Computed values

Q: What does PET-OMat give for Bi4Ta6Nb12O13 (space group P4/mmm) (temperature: 1600)?
A: The difference between the largest and the smallest expansion along the cell's axes, from 300 K to 1600 K, in dynamics under a universal potential is 4.1 10⁻⁶/K.